DFT results

According to r²SCAN+rVV10, nickel phosphorus triselenide (C2/m, No. 12) has a crystallographic density Dx of 5.05 g/cm³, a formation energy ΔEcp relative to the most competing phases of -41 meV per atom and an energy of cohesion of 3.59 eV atom⁻¹.

At the HSE06 level, F10 Hf2 O2 Sr2 (C2/m, No. 12) shows a theoretical band gap of 5.88 eV.

According to r²SCAN+U with independent particles and HSE06's gap, at 589 nm, AlCr12Rh7O48 (aluminum chromium rhodium oxide) (R3, No. 146) (gap: HSE06, wavelength: 589, thickness: 30) has a n at 589 nm (for ħω < direct Eg) of 3.11 and a refractive-index anisotropy Δn at 589 nm (when below the direct energy gap) of 0.009.

According to a photodiode's simulation (drift-diffusion from r²SCAN and HSE06, with an input set by hand), chalcopyrite CuBS2 (wavelength: 355, thickness: 2000, diameter: 80, bias: 5, gap: HSE06, bands: semilocal, shift: 0.39) (remark: with an input set by hand) has a photodiode cut-off frequency of 10.17 GHz, a quantum efficiency at a wavelength of 355 nm of 6 %, a bandwidth × quantum efficiency of 0.57 GHz and a saturation photocurrent per unit area of 1176.8 A/cm².